Computed values

## alpha-Co2Si, dilute Al solute
r2SCAN meta-GGA results
remark: it replaces Si
dissolution enthalpy under solute-saturated conditions: 0.72 eV
change in volume on solute incorporation: 2.2 Å³ per solute atom